Calculated properties

The (Zn_In–N_O) defect complex in bixbyite In2O3 (Ia-3, No. 206) (charge +3, spin 1/2, on the In site with 6 O at a mean 2.19 Å, about C1 symmetry, nucleus: In with 5 O at 2.07 to 2.17 Å, 3.69 Å from the atom with the most spin) was studied in HSE06 (remark: the sign means little, as η is near 1), where its C_Q(¹¹⁵In) equals -192 MHz and its η equals 0.91.